Calculated properties

When a sheet of GeSc2Te4 (+2.4% biaxial strain in its plane) is calculated with optB88-vdW (remark: doubtful), the work function is 5.04 eV.

When a 2D sheet of InSbSe2Te is calculated with DFT-PBE, the work function is 5.52 eV.

We ran MS2 on a 2D sheet of MoNbS4 and found that its work function is 6.16 eV.

When a sheet of SnZrSe2Te2 (+1.2% biaxial strain in its plane) is calculated with DFT-PBE, the work function is 5.61 eV.

When a sheet of ScInNb2S4Se4 (+1% biaxial strain in its plane) is calculated with DFT-PBE, the work function is 5.51 eV.

We ran DFT-PBEsol on a 2D sheet of NbPtS4 and found that its work function is 5.39 eV.

We ran DFT-r2SCAN on a 2D sheet of NbSSe (remark: doubtful) and found that its work function is 5.94 eV.

We ran rSCAN on a sheet of NbSnS4 and found that its work function is 6.16 eV.

When a 2D sheet of S2Ta (under an in-plane biaxial strain of -1.2%) is calculated with DFT-PBE, the work function is 5.98 eV.

We ran DFT (LDA) on a sheet of ZrSeTe (-1% uniaxial strain in its plane, at right angles to a shortest lattice vector) and found that its work function is 5.12 eV.

When a 2D sheet of SSeTi is calculated with DFT-PBEsol, the work function is 5.48 eV.

We ran DFT-PBEsol on a sheet of VZrSe4 and found that its work function is 5.47 eV.